compound	space group	theory	remark	result
TiTa4N5	P6_3/mmc, hexagonal	r²SCAN	-	compression modulus 348 GPa
NaSm2IrO6	P2_1/c, monoclinic	r²SCAN	4f moments left out; the magnetic order is undecided	total magnetic moment per atom 0.20 μ_B/atom
Ti2W3N6	P6_3/mcm, hexagonal	r²SCAN	-	density 10.48 g/cm3; ΔE vs. competing phases 85 meV per atom; E_coh 6.66 eV per atom; total density of states (TDOS) at E_F 0.18 per eV per atom
Mg17Ni18RhO36	P-1	r2SCAN+U	-	total magnetic moment per atom 0.00 μ_B/atom
Ba3W2O9	R-3c	r2SCAN+rVV10	-	density 7.51 g/cm3; ΔE vs. competing phases -12 meV per atom; E_coh 6.49 eV per atom
HgIr2Se4	P2/m, monoclinic	r²SCAN	-	total magnetic moment per atom 0.00 μ_B/atom
BeV2O6	I4_1/acd, tetragonal	GGA-PBEsol	-	atomic volume 16.4 Å³/atom
Ba3Si4C6	P6/mmm	r²SCAN	-	heat of formation -0.27 eV per atom